octafluorocyclobutane adsorbed on chlorinated monoclinic HfO2(-111), with 2.3 terminal Cl and 6.9 bridging Cl per nm², 0.76 intact molecules per nm²; HSE06-D3//r2SCAN+rVV10 (remark: not checked against measurements); adsorption energy, negative when adsorption is favourable: -0.32 eV
gaseous Ir(C4H6), name: (butadiene)iridium; binary-encounter-Bethe (BEB) theory on G0W0 levels//ωB97X-D3(BJ) (remark: not checked against measurements); total EI cross section (50 eV): 18.9 Å²; total EI cross section (70 eV): 19.4 Å²; total EI cross section (100 eV): 18.5 Å²; total EI cross section (200 eV): 14.4 Å²; total EI cross section (500 eV): 8.39 Å²; total EI cross section (1000 eV): 5.07 Å²
amorphous Ga-Zn oxide (Ga:Zn = 1:2), O atom (bonded to 2 Ga and 2 Zn; to 2 Ga and 1 Zn without the defect; 3.79 Å from the defect) at an O vacancy (charge +2; the missing O was bonded to 2 Ga and 1 Zn; nearest metals Zn at 2.8 Å, Ga at 2.9 Å, Ga at 3.0 Å, Zn at 3.0 Å and Ga at 3.3 Å); LAK on r2SCAN geometries (remark: such values missed their lab check; a learned potential made the glass; includes a lasting rearrangement of the glass); ¹⁷O quadrupole coupling C_Q (eQV_zz/h): 3.09 MHz
transition state of the gas-phase oxidative addition IrCp + H2O → IrHCp(OH), on the triplet potential energy surface; ωB97X-D3(BJ); length of the O-H bond being cleaved: 1.34 Å; Mayer bond order for the O-H bond being cleaved: 0.38; length of the forming Ir–O bond: 2.07 Å; Mayer bond order of the incipient Ir···O bond: 0.59; length of the forming Ir–H bond: 1.67 Å; Mayer bond order of the incipient Ir···H bond: 0.61